Computed values

We ran r2SCAN+rVV10 on the etch step (*Ge)GeH3 + *Ge-H → *Ge + *Ge + GeH4(g) (GeH4 leaving, with a neighbour's H; once the site has reacted with 2 H2) on hydrogen-passivated Ge(100)-2×1 surface with one hydrogen atom on each dimer atom (1.28 nm² surface cell) (remark: this method missed its lab check on barriers; may include the relief of strain in an etched pit) and found that its reverse barrier (from the adsorbed products) is 0.40 eV.
When an ordered monolayer of the carboxylic acid C8H8O2 (R-COOH → RCOO* + H*, R = benzyl, H* on a surface anion) on bare α-Al2O3(0001) (3.41 molecules per nm², 2 per cell) is calculated with rev-vdW-DF2 (remark: this kind of calculation missed its lab check; such tilts were far too large), the mean tilt of the tails from the surface normal is 75 degrees.
We ran LAK on r2SCAN geometries on an O atom (bonded to 4 In; 3.45 Å from the defect) at interstitial H (charge +1; as a hydroxyl; nearest metals In at 2.6 Å, In at 2.6 Å, In at 2.6 Å, In at 2.7 Å and In at 2.8 Å) in a-In₂O₃ (remark: such values missed their lab check; a learned potential made the glass) and found that its quadrupole coupling C_Q of ¹⁷O is -2.60 MHz.
We ran r2SCAN with half a core hole on an O atom (neighbours In at 2.05 Å (which has 4 O), Zn at 2.08 Å (5 O), In at 2.20 Å (6 O), In at 2.26 Å (6 O); 1.77 Å from the defect) at an O vacancy (charge +2; the missing O was bonded to 4 In; nearest metals In at 2.0 Å, In at 2.2 Å, In at 2.3 Å, In at 2.3 Å and Ga at 3.4 Å) in amorphous In-Ga-Zn oxide (In:Ga:Zn = 10:1:1) (1 eV broadening, energy scale calibrated to ZnO's measured peak) (remark: not checked against measurements; a learned potential made the glass) and found that its peak cross-section of the O K-edge absorption (1st of 3 peaks) is 0.92 Mb, its peak cross-section of the O K-edge absorption (2nd of 3 peaks) is 1.07 Mb and its peak cross-section of the O K-edge absorption (3rd of 3 peaks) is 0.41 Mb.
When an ordered monolayer of the alkyne C12H5F17 (R-C≡CH → RCC* + ½ H2, R = 1H,1H,2H,2H-perfluorodecyl) on pristine Au(111) (coverage 3.43 molecules nm⁻², 1 per surface cell) is calculated with BEEF-vdW on rev-vdW-DF2 geometries (remark: not checked against measurements; without the herringbone reconstruction), the reaction energy per molecule (from the uncoated surface and the gas, negative if favourable) is -0.26 eV and the work function of the uncoated surface is 5.37 eV.
We ran r2SCAN ΔSCF on r2SCAN+rVV10 geometries on a surface W atom (bonded to 2 O and 10 W, and to C of the adsorbate; 1.1 Å below the adsorbate-free surface's top heavy atom) beside the adsorbed product of the step AlMe3 → AlMe2* + Me* on W(110)-(2×1) with 0.5 ML of O in threefold hollow sites (adsorption density 0.88 nm⁻²) (remark: its lab check passed, but had no case like this; the product may have lower forms) and found that its core-level W 4f7/2 binding energy (from the Fermi level, calibrated to one measured line) is 31.86 eV, its core-level W 4f7/2 binding-energy shift (relative to the substrate's own line) is 0.47 eV, its initial-state part of the W 4f7/2 shift (relative to the substrate's own line) is 0.56 eV and its final-state (screening) part of the W 4f7/2 shift (relative to the substrate's own line) is -0.09 eV.
When Ga-vacancy defect near the interface of a pseudomorphically strained Al₀.₅Ga₀.₅N epilayer on GaN(0001) (d = 3.6 Å from interface 1 into GaN, (0001) Ga-face of GaN abutting Al₀.₅Ga₀.₅N, NN: 4 N) is calculated with HSE (remark: one site in one model), the net spin moment (charge state 0) is 3 μB, the shortest distance across the vacancy, N-N (charge state 0) is 3.44 Å and the largest Hirshfeld spin of one atom, on N (charge state 0) is 0.72 μB.
We ran RPBE//r2SCAN+rVV10 on the etch step SF6(g) → 2 F (each on 1 In) + SF4 (near the surface, with no covalent bond to it) (SF6 breaking its S-F bond) on pristine InP(110) surface (1.47 nm² surface cell) (remark: not checked against measurements; a spin crossing wasn't calculated; its electronic state is in doubt) and found that its reverse barrier is 1.47 eV.